First-principles data

Zr2TiVSi4 (Pmm2), at 6 GPa by DFT-PBEsol => mean atomic volume 15 Å^3/atom
Ge9Si (R3m), -1.5% biaxial strain in the (10-10) plane by GFN1-xTB (tight binding) => mean atomic volume 24 Å^3/atom